Calculated properties

ZnCl$_{2}$ adsorbed on hydroxylated wurtzite ZnO(10$\bar{1}$0), with 3.0 terminal OH, 3.0 bridging OH and 3.0 H$_{2}$O per nm², molecular adsorbate, areal density 0.75 nm⁻² | r2SCAN+rVV10 (remark: a bond of the surface opens) | d$_{min}$(Zn_ads-O_surf) 1.99 Å | minimum H-bond length, surface O-H···Cl (H···acceptor distance) 2.10 Å | maximum change in Zn–Cl bond length upon adsorption 0.211 Å